- Ti substituting for Al at the Σ5 (210)[001] symmetric tilt grain boundary in CsCl-type NiAl, substituting for Al 1.9 Å from the boundary plane, one solute atom per 0.73 nm²: r²SCAN (remark: not checked against measurements) solute binding energy relative to a substitutional site in bulk NiAl, negative if bound -0.32 eV